DFT results

## Hf₂ZrGaN (space group Cmcm)
DFT-r2SCAN results
states at Fermi level with spin-orbit coupling: 0.49 per eV per atom

## Co₂IrPt₃ (space group Cmmm)
DFT-r2SCAN results
states at Fermi level with spin-orbit coupling: 0.84 per eV per atom
cohesive energy with spin-orbit coupling: 5.22 eV/atom